First-principles data

Calculations on NiCoCrO4 (space group P41) with r²SCAN+U yield an ab-plane effective electron mass of 1.6 m0 and a me*[001] of 3.1 m0.